First-principles data

Formula & Space group & Theory & Result \\
\hline
Ta10Ga6B & P-31m, no. 162 & r²SCAN & electrons per atom (filled shells, Ta 5d) 4.0; band centre from the Fermi level (filled shells, Ta 5d) -2.29 eV; electrons per atom (filled shells, Ga 4s) 1.0; band centre from the Fermi level (filled shells, Ga 4s) -7.24 eV; electrons per atom (filled shells, Ga 4p) 2.4; band centre from the Fermi level (filled shells, Ga 4p) -3.04 eV \\
Ca2PbSi3O9 & P-1, no. 2 & r2SCAN shifted to the HSE06 gap + spin-orbit coupling & refractive index at long wavelengths 1.77; electronic permittivity 3.14; refractive index at 589 nm 1.80; birefringence at long wavelengths 0.028; birefringence at 589 nm 0.030; Abbe number 41 \\
Mg3ScS4 & Cmmm, no. 65 & r²SCAN & bulk modulus 76 GPa \\
BaBr2·2H2O & C2/c, no. 15 & r²SCAN & r2SCAN gap without the coupling 5.16 eV \\
BaV6Se8 & R-3 & r2SCAN + spin-orbit coupling & orbital moments (spins along c, V) -0.031 μB; orbital moments (spins along a, V) -0.017 μB \\
La2Ru2Zn2C & C2/m, no. 12 & r²SCAN & interband ε2 (0.5 eV) 54; interband ε2 (0.75 eV) 45; interband ε2 (1 eV) 38; interband ε2 (1.25 eV) 30; interband ε2 (1.5 eV) 23; interband ε2 (2 eV) 20 \\
PbBAsO5 & P31, no. 144 & r2SCAN shifted to the HSE06 gap & refractive index at long wavelengths 1.90; electronic permittivity 3.61; refractive index at 589 nm 1.93; birefringence at long wavelengths 0.037; birefringence at 589 nm 0.039; Abbe number 37 \\
KTbGeS4 & P21, no. 4 & r2SCAN+rVV10 & bulk over shear modulus 1.67; longitudinal sound speed 3.73 km/s; transverse sound speed 2.15 km/s; mean sound speed 2.39 km/s; Debye temperature 244 K; minimum lattice thermal conductivity 0.53 W/(m K) \\
Lu2WO6 & C2/c & HSE06 & calculated band gap 3.90 eV \\
ScZr4Zn & P4/mmm & r²SCAN & calculated band gap 0.00 eV \\
K3AgNp2S6 & C2/m, no. 12 & r2SCAN+rVV10 & mean electron mass 14.00 electron masses \\
NaLiSi2O5·2H2O & C2/c & r²SCAN & electrons per atom (filled shells, H 1s) 0.4; band centre from the valence band top (filled shells, H 1s) -6.31 eV; electrons per atom (filled shells, Si 3p) 0.9; band centre from the valence band top (filled shells, Si 3p) -4.29 eV; electrons per atom (filled shells, O 2p) 5.2; band centre from the valence band top (filled shells, O 2p) -2.52 eV \\
TlCdInBr4 & P21/m & r2SCAN+rVV10 & nearest neighbours (Cd–Br) 2.58 Å; nearest neighbours (In–Br) 3.19 Å; nearest neighbours (Tl–Br) 3.31 Å \\
Fe6OF11 & Cm, no. 8 & HSE06 & calculated band gap 1.79 eV \\
NiRhGe2 & Pmc21, no. 26 & r²SCAN & energy of formation -0.41 eV per atom \\
Sc3CuSn3 & C2/m & r²SCAN & mean Bader charge (Sc) 1.46 e; mean Bader charge (Cu) -0.69 e; mean Bader charge (Sn) -1.23 e \\
Ra2In2O5 & Ima2, no. 46 & r²SCAN & distance to the next valence band 0.33 eV \\
Ca2AuP & P21/m, no. 11 & r²SCAN & shear modulus 32.3 GPa; Young's modulus 81.6 GPa; Poisson ratio 0.26; density 5.41 g/cm³; hydrostatic bulk modulus 57.2 GPa; universal anisotropy index 0.56 \\
Ba3Au4In7 & C2/m, no. 12 & r²SCAN & electrons per atom (filled shells, In 5p) 2.3; band centre from the Fermi level (filled shells, In 5p) -2.74 eV \\
BaPd4CuSb2 & R-3m, no. 166 & r²SCAN & mean Bader basin volume (Ba) 28.1 Å³; mean Bader basin volume (Pd) 20.1 Å³; mean Bader basin volume (Cu) 11.3 Å³; mean Bader basin volume (Sb) 23.0 Å³ \\
Y2CuGa & P4/mmm, no. 123 & r²SCAN & states at the Fermi level per eV per atom of its element (Y 4d) 0.83; states at the Fermi level per eV per atom of its element (Cu 3d) 0.12; states at the Fermi level per eV per atom of its element (Ga 4s) 0.027; states at the Fermi level per eV per atom of its element (Ga 4p) 0.37 \\
CuOsO4 & P2/c, no. 13 & r²SCAN & nearest neighbours (Os–O) 1.80 Å; nearest neighbours (Cu–O) 2.00 Å \\
Rb2K2ZnBi2 & R-3m, no. 166 & r2SCAN+rVV10 & calculated band gap 0.80 eV \\
CaInGaBi & Pmmm, no. 47 & r2SCAN+rVV10 & reflectance (450 nm) 70 %; reflectance (550 nm) 73 %; reflectance (633 nm) 74 %; reflectance (650 nm) 74 % \\